MgMnSe2 [P-4m2] by r2SCAN+rVV10 -> E_form -1.17 eV atom⁻¹
TlSrPS4 [Pnma, no. 62] by r2SCAN+rVV10 -> E_form -1.10 eV atom⁻¹